First-principles data

a-InGaZnO4 cooled at a rate of 270 × 10¹² K/s, Zn atom (bonded to 5 O; 3.59 Å from the defect) at an O vacancy (charge 0; the missing O was bonded to 1 Ga and 2 Zn; nearest metals Ga at 1.5 Å, Zn at 1.7 Å, Zn at 1.9 Å, Ga at 2.7 Å and Ga at 2.7 Å) by r2SCAN (remark: such values missed their lab check; a learned potential made the glass; includes a lasting rearrangement of the glass) → ⁶⁷Zn quadrupole coupling C_Q (eQV_zz/h) 19.2 MHz, ηQ 0.28